Computed values

| formula | symmetry | system | functional | result |
|---|---|---|---|---|
| hexagonal close-packed iridium | - | (0001) in-plane biaxial strain of -2% | MEAM (force field) | lowest optical phonon at the zone centre (negative if imaginary) 142.4 cm⁻¹ |
| ordered In<sub>0.375</sub>Al<sub>0.625</sub>Sb | Cm | (010) in-plane biaxial strain of +1% | DFT (PBEsol) | longest distance from Sb to its first shell of neighbours 2.826 Å; strain normal to the (010) plane -0.644 % |